formula; symmetry; case; functional; result
epsilon-tantalum(III) nitride; P-62m; +0.8% biaxial strain parallel to (0001); DFT-HSE06; "electronic density of states near the Fermi level (within about 0.2 eV) 0.068 states/eV per atom; energy difference ΔE with respect to the unstrained lattice 3.305 meV per atom; average in-plane normal stress (+ tensile, − compressive) 5.846 GPa"
ZrTiN2; Pmma; -; WC; electronic density of states near the Fermi level (within about 0.2 eV) 0.346 states/eV per atom
MgYCu2Ga2; P-3m1; on the lattice of MgYIr2Ga2; DFT-r2SCAN; "electronic density of states near the Fermi level (within about 0.2 eV) 0.476 states/eV per atom; orientationally averaged unscreened plasma frequency 5.611 eV; ωp (basal plane) 5.653 eV; ωp ∥ c 5.526 eV; ρ × λ (directional average) 10.77 10⁻¹⁶ Ω m²; basal-plane ρλ 11.03 10⁻¹⁶ Ω m²"
TaSi; Cmcm; -; DFT-PBEsol; "electronic density of states near the Fermi level (within about 0.2 eV) 0.524 states/eV per atom; avg. Fermi velocity vF 5.426 10⁵ m/s"